r2SCAN+rVV10 gives O₂ on the Ru(0001) surface covered by one monolayer of H occupying fcc threefold hollows (coverage 0.99 per nm², reacted: O2H (with H from the surface, on Ru)) (remark: not checked against measurements; other products may be lower) a reactive adsorption energy from the gas (negative if exothermic) of -1.27 eV.
ωB97M-V//ωB97X-D3(BJ) gives the gas-phase dissociative ionization e⁻ + TiMeF3 → TiMeF2 + F⁺ + 2 e⁻ (remark: not checked against measurements) a thermochemical threshold energy at 0 K of 23.33 eV.
DD-PBE0 gives amorphous In2O3 (remark: a learned potential made the glass; larger cells give narrower gaps) a calculated gap with tail states of 2.61 eV.
DD-RSH-CAM predicts that calcium on the indium site in rhombohedral GaInZnO₄ (R3m, No. 160) (remark: a lower state may be missing; a further charge may be stable; this method missed its lab check) has a lowest stable charge of -1 e.
r2SCAN gives wurtzite Al0.67Sc0.33N with La on 8.33% of the cation sites ((0001) film at +1% biaxial strain, one quasi-random Al28Sc16La4N48 cell, uniform polarization reversal through the layered hexagonal structure) (remark: not checked against measurements) a switching barrier of 253.5 meV per formula unit, an energy of the reversed state relative to the start, with the dopants left in place of 10.3 meV per formula unit and a spontaneous polarization (half the charge switched along c) of 98.8 μC/cm².
B3LYP-D4/C-PCM predicts that the first intermediate in the aqueous cleavage of the Si-O bond of Si(OSiH3)2F-OSiH3 (a cluster model of SiO2) by F⁻ with NH4⁺ (3 further explicit waters, etchant at 1 mol/L, its parts already together, associative path; at this point: adduct) has a Si-O distance (bond to the leaving group) of 1.672 Å.
HSE06 on r2SCAN+rVV10 geometries gives the 180° ferroelectric domain wall parallel to (010) in the polar orthorhombic (Pca2_1) phase of ZrO₂ (biaxially strained by -2% in the plane normal to the polar axis, with the tetragonal pattern kept and the polar layers offset by half a cell) (remark: not checked against measurements) a wall energy of 280 mJ/m² and a barrier for the whole wall to move one step (with oxygen staying in its cation tetrahedron) of 30.3 mJ/m².
r2SCAN+rVV10 predicts that ZrO₂:Cr (6.25 cat%) in the monoclinic P21/c phase with compensating V_O on 1.56% of sites (stress-free, Zr₃₀Cr₂O₆₃ SQS supercell, one configuration) has a monoclinic angle of 99.2 degrees, a volume per cation site of 34.91 Å³ and a net spin moment of the cell (from a start with parallel spins) of 6 μB.
r2SCAN gives an O atom (bonded to 2 In and 2 Zn; 3.37 Å from the defect) at an O vacancy holding two H (charge +2; as one H on metal and a hydroxyl; the missing O was bonded to 2 In and 2 Zn; nearest metals Zn at 2.0 Å, In at 2.1 Å, In at 2.6 Å, Zn at 3.0 Å and Zn at 3.0 Å) in amorphous ternary oxide containing indium and zinc in a mole ratio of 1 to 2 (remark: not checked against measurements; a learned potential made the glass; without the cell's charged background, about 0.2 eV higher per unit of positive charge; with the core hole its sign may differ) an initial-state O 1s binding-energy shift (relative to its element's mean in the defect-free film) of 0.72 eV and an initial-state O 1s binding-energy shift (relative to the same atom without the defect) of 0.29 eV.
HSE06 gives the fluorine–vacancy complex (Fᵢ–v_Ge) in zinc-blende SiGe (F4̄3m, No. 216) (an ordered alloy, charge -1, spin 1, about Cs symmetry, nucleus: Si with 4 Ge at 2.40 to 2.42 Å, 2.42 Å from the atom with the most spin, mean of 2 alike, the higher in isotropic coupling's size of 2 such) (remark: the isotropic part lacks core polarization) a principal ²⁹Si hyperfine value (smallest in size) of -9.72 MHz, a principal ²⁹Si hyperfine value (middle in size) of -10.7 MHz and a principal ²⁹Si hyperfine value (largest in size) of -18.2 MHz.
PBE0-D3(BJ) predicts that the gas-phase reaction Mn(nacnac)2 → Mn(nacnac) + nacnac (nacnac: N,N'-dimethyl-2,4-pentanediiminato) has a Mn-N distance to the leaving ligand in the reactant of 2.069 Å, a total Wiberg-Mayer bond order to the leaving ligand of 0.64, a Bader charge on the leaving ligand in the reactant of -0.71 e and an electronic dissociation energy to unrelaxed fragments of 446 kJ/mol.
PBE0-D3(BJ)//ωB97X-D3(BJ) predicts that the fragmentation of an isolated MgBr(NH₂) molecule into MgBr⁻ and NH₂ upon electron attachment (remark: not checked against measurements) has a thermochemical threshold energy at 0 K of 1.74 eV.